Compound  Symmetry  Case  Theory  Remark  Workfunction [eV]
MnCo2(0001) slab  #164  17.6 Å thick layer  r2SCAN  doubtful  4.80